BiAsSe3 (space group R3m) was studied in vdW-DF-C09, where its elastic constant C33 equals 48.26 GPa, its elastic constant C44 equals 32.42 GPa and its Poisson's ratio (Hill average) equals 0.239.

Within GGA-PBEsol, V4SnC2Se (space group P-6m2) is found to have an elastic constant C33 of 295.9 GPa, an elastic constant C44 of 104.0 GPa, a Poisson's ratio (Hill average) of 0.272, a longitudinal speed of sound in a polycrystal of 6.532 km/s, a transverse speed of sound in a polycrystal of 3.655 km/s and an elastic Debye temperature of 522.1 K.

Within r²SCAN, trigonal K2Fr4ICl5 (space group No. 164) is found to have an elastic constant C33 of 20.12 GPa, an elastic constant C44 of 11.00 GPa, an energy of mixing from Fr2KI3 and Fr2KCl3 in the P-3m1 structure of 3.668 meV/atom, a Poisson's ratio (Hill average) of 0.308, a longitudinal speed of sound in a polycrystal of 2.331 km/s and a transverse speed of sound in a polycrystal of 1.227 km/s.

Within GGA-PBEsol, tetragonal Ta4ZrC5 (space group No. 139) is found to have an elastic constant C33 of 727.3 GPa, an elastic constant C44 of 182.6 GPa, a Poisson's ratio (Hill average) of 0.218, a longitudinal speed of sound in a polycrystal of 6.918 km/s, a transverse speed of sound in a polycrystal of 4.155 km/s and an elastic Debye temperature of 610.7 K. Experimentally, Ta4ZrC5 (Fm-3m) has a Poisson's ratio of 0.212 (298 K, about 89% dense).

rhombohedral MgLiH3 (space group No. 148) was studied in GGA-PBEsol, where its elastic constant C33 equals 68.08 GPa, its elastic constant C44 equals 25.82 GPa, its Poisson's ratio (Hill average) equals 0.199, its longitudinal speed of sound in a polycrystal equals 7.934 km/s, its transverse speed of sound in a polycrystal equals 4.862 km/s and its elastic Debye temperature equals 757.8 K.

YPd2Sb (space group P63/mmc) was studied in GGA-PBEsol, where its elastic constant C33 equals 155.8 GPa, its elastic constant C44 equals 39.41 GPa, its Poisson's ratio (Hill average) equals 0.347, its longitudinal speed of sound in a polycrystal equals 4.436 km/s, its transverse speed of sound in a polycrystal equals 2.149 km/s and its elastic Debye temperature equals 266.5 K.

hexagonal NbLaSi3 (space group No. 194) was studied in GGA-PBEsol, where its elastic constant C33 equals 219.0 GPa, its elastic constant C44 equals 82.19 GPa, its Poisson's ratio (Hill average) equals 0.225, its longitudinal speed of sound in a polycrystal equals 6.536 km/s, its transverse speed of sound in a polycrystal equals 3.895 km/s and its elastic Debye temperature equals 481.2 K.

trigonal Ga6Hf10N (space group No. 162) was studied in GGA-PBEsol, where its elastic constant C33 equals 200.5 GPa, its elastic constant C44 equals 76.91 GPa, its Poisson's ratio (Hill average) equals 0.278, its longitudinal speed of sound in a polycrystal equals 4.368 km/s, its transverse speed of sound in a polycrystal equals 2.421 km/s and its elastic Debye temperature equals 307.6 K.